Calculated properties

We ran ωB97X-D3(BJ) on gaseous ZrCp⁻ (triplet, anion of: (cyclopentadienyl)zirconium) and found that its zero point energy (ZPE) is 2.252 eV.
We ran ωB97X-D3(BJ) on gaseous Ti(OMe)4(OH2)⁺ (doublet, cation of: aquatetramethoxotitanium) and found that its zero point energy (ZPE) is 5.178 eV.
When gaseous Sn(O2CH)⁻ (triplet, rearranged, anion of: (formato)tin) is calculated with ωB97X-D3(BJ), the zero point energy (ZPE) is 0.606 eV, the smallest harmonic wavenumber is 98 cm⁻¹ and the largest harmonic wavenumber is 2874 cm⁻¹.
When gaseous SiHI⁺ (doublet, cation of: iodosilylene) is calculated with ωB97X-D3(BJ), the zero point energy (ZPE) is 0.200 eV.
When gaseous HfCp2(OH)2 (name: bis(cyclopentadienyl)dihydroxohafnium) is calculated with ωB97X-D3(BJ), the zero point energy (ZPE) is 5.351 eV.
We ran ωB97X-D3(BJ) on gaseous PCl2(SMe)⁺ (doublet, cation of: dichloro(methanethiolato)phosphine) and found that its zero point energy (ZPE) is 1.197 eV, its smallest harmonic wavenumber is 69 cm⁻¹ and its largest harmonic wavenumber is 3212 cm⁻¹.
We ran ωB97X-D3(BJ) on gaseous ZnMe(OiPr)⁺ (doublet, cation of: isopropoxo(methyl)zinc) and found that its zero point energy (ZPE) is 3.592 eV.
We ran ωB97X-D3(BJ) on gaseous Sn(OMe)2⁻ (doublet, anion of: dimethoxotin) and found that its zero point energy (ZPE) is 2.207 eV.
When gaseous Si(iBu)Cl3⁻ (doublet, anion of: trichloro(isobutyl)silane) is calculated with ωB97X-D3(BJ), the zero point energy (ZPE) is 3.456 eV.
When gaseous AlMeF2⁺ (doublet, cation of: difluoro(methyl)aluminium) is calculated with ωB97X-D3(BJ), the zero point energy (ZPE) is 1.034 eV, the smallest harmonic wavenumber is 77 cm⁻¹ and the largest harmonic wavenumber is 3228 cm⁻¹.
We ran ωB97X-D3(BJ) on gaseous WBr⁺ (quintet, cation of: tungsten monobromide) and found that its zero point energy (ZPE) is 0.021 eV and its vibrational constant ωe is 332 cm⁻¹.
When gaseous Rh(PH3)⁺ (triplet, cation of: (phosphine)rhodium) is calculated with ωB97X-D3(BJ), the zero point energy (ZPE) is 0.754 eV, the smallest harmonic wavenumber is 312 cm⁻¹ and the largest harmonic wavenumber is 2547 cm⁻¹.
When gaseous AlMe3(PH3)⁻ (doublet, anion of: trimethyl(phosphine)aluminium) is calculated with ωB97X-D3(BJ) (remark: the ion is at best metastable), the zero point energy (ZPE) is 3.463 eV.
When gaseous Si(OH)(OEt)2⁻ (singlet, anion of: diethoxo(hydroxo)silicon) is calculated with ωB97X-D3(BJ), the zero point energy (ZPE) is 4.219 eV.
We ran ωB97X-D3(BJ) on gaseous RhH(chd) (name: (1,3-cyclohexadiene)hydridorhodium) and found that its zero point energy (ZPE) is 3.623 eV.
When gaseous P(OEt)⁻ (doublet, anion of: ethoxophosphorus) is calculated with ωB97X-D3(BJ), the zero point energy (ZPE) is 1.906 eV.
When gaseous SiF3(SH) (name: trifluoro(sulfanyl)silane) is calculated with ωB97X-D3(BJ), the zero point energy (ZPE) is 0.528 eV, the smallest harmonic wavenumber is 138 cm⁻¹ and the largest harmonic wavenumber is 2745 cm⁻¹.
When gaseous InH3(AsH3) (name: (arsine)trihydridoindium) is calculated with ωB97X-D3(BJ), the zero point energy (ZPE) is 1.159 eV, the smallest harmonic wavenumber is 83 cm⁻¹ and the largest harmonic wavenumber is 2334 cm⁻¹.
When gaseous GeMe(OMe)⁺ (doublet, cation of: methoxo(methyl)germanium) is calculated with ωB97X-D3(BJ), the zero point energy (ZPE) is 2.122 eV.
We ran ωB97X-D3(BJ) on gaseous CaI2⁺ (doublet, rearranged, cation of: calcium diiodide) and found that its zero point energy (ZPE) is 0.037 eV.
When gaseous Rh(MeCp)(CO)2⁺ (doublet, cation of: dicarbonyl(methylcyclopentadienyl)rhodium) is calculated with ωB97X-D3(BJ), the zero point energy (ZPE) is 3.530 eV.
We ran ωB97X-D3(BJ) on gaseous Al(O)H (name: hydridooxoaluminium) and found that its zero point energy (ZPE) is 0.251 eV.
We ran ωB97X-D3(BJ) on gaseous GeMe3I⁺ (doublet, cation of: iodotrimethylgermane) and found that its zero point energy (ZPE) is 3.025 eV.
When gaseous Ru(chd)(CO)⁺ (doublet, cation of: carbonyl(1,3-cyclohexadiene)ruthenium) is calculated with ωB97X-D3(BJ), the zero point energy (ZPE) is 3.664 eV.